Calculated properties

r²SCAN gives Ni8RhY3 in R-3m a bulk modulus of 147 GPa.